amorphous form of In<sub>2</sub>O<sub>3</sub>, In atom (with a share of the trapped electrons; neighbours O at 2.03, 2.18 and 2.26 Å; nearest metal In at 2.77 Å; 2.91 Å from the defect) at interstitial H (charge -1; as a hydroxyl; nearest metals In at 2.7 Å, In at 2.8 Å, In at 2.9 Å, In at 3.2 Å and In at 3.7 Å) by LAK on r²SCAN geometries (remark: such values missed their lab check, which had only other elements; a learned potential made the glass; metals trap two of the electrons, and in HSE06 such forms are almost never as stable as charge +1) → quadrupole coupling C_Q of ¹¹⁵In -409 MHz, field-gradient asymmetry η 0.65